## Hf3TaAl2C2 (P3m1)
DFT-r2SCAN results
net magnetic moment μ: 0.00 μB per atom

## Ga<sub>3</sub>AsS<sub>3</sub> (R3m)
r2SCANh results
volume: 21.5 Å^3/atom

## Sr<sub>8</sub>Ni<sub>7</sub>H<sub>24</sub> (Pm-3m)
DFT-r2SCAN results
net magnetic moment μ: 0.00 μB per atom

## Ta<sub>2</sub>Mo<sub>4</sub>C<sub>3</sub>N<sub>3</sub> (Pmm2)
DFT-r2SCAN results
net magnetic moment μ: 0.00 μB per atom

## Hf<sub>2</sub>CoRhSb<sub>2</sub> (I-42d), (110) surface plane, nonmagnetic calculation
DFT-r2SCAN results
γ<sub>surf</sub>: 1.81 J/m2

## Ti4O3N (Pm-3m), (100) surface
DFT-r2SCAN results
γ<sub>surf</sub>: 1.06 J/m2

## NaAlSn<sub>4</sub>Ge (P1)
r2SCAN+rVV10 results
E<sub>f</sub>: -0.06 eV/atom

## PaOs3B (Pm-3m)
DFT-r2SCAN results
rigidity modulus: 145 GPa
Young's modulus: 373 GPa

## CaPbSe2 (R-3m)
r2SCAN+rVV10 results
density ρ: 6.10 g/cm³
decomposition energy (negative if stable): 25 meV/atom
atomization energy per atom: 4.16 eV/atom

## LiVO<sub>3</sub> (C2/c)
DFT-r2SCAN results
total (electronic + ionic) dielectric constant: 7.4
experimental value: static permittivity = 20 (single crystal, along Z)

## SnBi<sub>4</sub>Sb<sub>4</sub>Se (I4)
r2SCAN+rVV10 results
volume: 31.5 Å^3/atom

## HfBeSi (P6<sub>3</sub>/mmc), (10-11) surface plane
DFT-r2SCAN results
γ<sub>surf</sub>: 2.37 J/m2

## CaMnB<sub>4</sub> (Pbam), double counting: fixed, bands: r2scan, kelvin: 600
r2SCAN+DMFT at 600 K with a fixed double counting, paramagnetic, with an assumed rate for phonons results
DMFT resistivity at 600 K: 430 μΩ-cm

## RbBaSr<sub>3</sub>MgSbTe<sub>4</sub> (P4/nmm)
DFT-r2SCAN results
volume: 38.6 Å^3/atom

## MgScS<sub>2</sub> (Fd-3m)
DFT-r2SCAN results
variation of reflectance R with polarisation at 555 nm: 0 points

## Ag<sub>3</sub>PS<sub>4</sub> (I-42m), (001) surface plane
DFT-r2SCAN results
remark: may be polar
γ<sub>surf</sub>: 0.82 J/m2